[r2SCAN] BaLuCuSe2S (Cmcm, No. 63): average Bader volume per Ba atom = 26.1 Å3, average Bader volume per Lu atom = 14.0 Å3, average Bader volume per Cu atom = 13.8 Å3, average Bader volume per Se atom = 32.2 Å3, average Bader volume per S atom = 25.7 Å3